DFT results

## Cu16Cd7FeO32 (I-4)
r²SCAN+U results
remark: the magnetic order is undecided
magnetization M: 0.08 μ_B/atom

## ScHf3N2 (P-3m1)
revTPSS results
E_form: -1.28 eV per atom